DFT results

Within PET-OMAD-S (machine-learned potential), ScHfMo2Ga2 [Amm2] (-1.5% uniaxial strain along [010]) is found to have an atomic volume of 17.0 Å³ per atom.
Within PET-MAD-S 1.6 (machine-learned potential), lutetium tetraboride (LuB4) [P4/mbm] is found to have an atomic volume of 9.7 Å³ per atom.